Computed values

monoclinic zirconium(IV) oxide, vacant oxygen site paired with a substitutional strontium impurity at the zirconium site, charge +1, spin 1/2, on the O site with 3 Zr at a mean 2.09 Å, about C1 symmetry, nucleus: Zr with 7 O at 2.04 to 2.19 Å, 2.17 Å from the atom with the most spin
functional: DFT-HSE06
remark: this charge is never the stable one
e²qQ/h (⁹¹Zr): -26.0 MHz
asymmetry of the EFG tensor: 0.25
atomic spin population (Voronoi partitioning): -0.015 electrons
s-orbital spin population in the atom's PAW sphere: -0.003 electrons
p contribution to the site's PAW-sphere spin magnetisation: -0.001 electrons
atomic d spin population ρd (PAW sphere): -0.011 electrons

hafnium zirconate (HfZrO4) (space group Pc), substitutional yttrium impurity at the hafnium site paired with a substitutional lanthanum impurity at the hafnium site, polar orthorhombic phase, Hf and Zr in alternate (001) planes, charge -1, spin 1/2, about C1 symmetry, nucleus: Zr with 7 O at 2.03 to 2.28 Å, 2.07 Å from the atom with the most spin
functional: DFT-HSE06
remark: this charge is never the stable one
e²qQ/h (⁹¹Zr): -16.6 MHz
asymmetry of the EFG tensor: 0.65
atomic spin population (Voronoi partitioning): -0.015 electrons
s-orbital spin population in the atom's PAW sphere: -0.003 electrons
p contribution to the site's PAW-sphere spin magnetisation: -0.001 electrons
atomic d spin population ρd (PAW sphere): -0.011 electrons